Simulation summary

compound	case	theory	remark	Ir 4f7/2 binding energy (referenced to the Fermi level, calibrated to one measured line) [eV]	Ir 4f7/2 binding energy shift relative to the substrate peak [eV]	initial-state Ir 4f7/2 chemical shift referenced to the substrate signal [eV]	final-state (screening) contribution to the Ir 4f7/2 binding energy shift from the substrate line [eV]
bare (111)-oriented iridium surface	surface Ir atom (bonded to 9 Ir, and to N of the adsorbate; 0.1 Å above the adsorbate-free surface's top heavy atom) beside intact adsorbed HNEt2, θ = 0.98 nm⁻²	r2SCAN ΔSCF on r2SCAN+rVV10 geometries	its lab check passed, but had no case like this	60.67	-0.14	-0.24	0.10